When CoCp2 → H2O thermal ALD of Co on Co(0001) (doses: 10 Pa for 2 s then 100 Pa for 10 s, with 5 s purges) is calculated with a mean-field microkinetic model on rev-vdW-DF2 (worse than guessing on published processes) (remark: this model missed its lab check; may miss an oxide, with no Hubbard U; the model has no sink for the precursor's carbon, so any that stays limits growth; no sign that the precursor is stable; rests on which adsorbates are assumed to crowd each other; the precursor may go on decomposing, so the real window may end far lower; the film may be impure), the maximum ALD window temperature in a 50–400 °C scan is 400 °C. When thermal ALD of Ir on Ir(211) using Ir(acac)3 and HCOOH (doses: 10 Pa for 2 s then 100 Pa for 10 s, with 5 s purges, acac: acetylacetonate) is calculated with a mean-field microkinetic model on rev-vdW-DF2 (worse than guessing on published processes) (remark: this model missed its lab check; every site acts as a step edge in the model; the model has no sink for the precursor's carbon, so any that stays limits growth; no sign that the precursor is stable; the precursor may go on decomposing, so the real window may end far lower; the film may be impure), the maximum ALD window temperature in a 50–400 °C scan is 400 °C. When the Cp2WH2 + N2O thermal ALD process for W on W(110) (doses: 10 Pa for 2 s then 100 Pa for 10 s, with 5 s purges) is calculated with a mean-field microkinetic model on rev-vdW-DF2 (worse than guessing on published processes) (remark: this model missed its lab check; the precursor already loosens a ligand as it lands; the model has no sink for the precursor's carbon, so any that stays limits growth; no sign that the precursor is stable; saturation is unsure, as dense layers rebuild the surface; rests on which adsorbates are assumed to crowd each other; the precursor may go on decomposing, so the real window may end far lower; the film may be impure), the maximum ALD window temperature in a 50–400 °C scan is 400 °C. When the Rh(acac)(cod)/O2/H2 process for thermal Rh ALD on Rh(100) (doses: 10 Pa for 2 s then 100 Pa for 10 s then 100 Pa for 10 s, with 5 s purges, acac: acetylacetonate, cod: 1,5-cyclooctadiene) is calculated with a mean-field microkinetic model on r2SCAN+rVV10//rev-vdW-DF2 (worse than guessing on published processes) (remark: this model missed its lab check; the model has no sink for the precursor's carbon, so any that stays limits growth; no sign that the precursor is stable; saturation is unsure, as dense layers rebuild the surface), the maximum ALD window temperature in a 50–400 °C scan is 400 °C.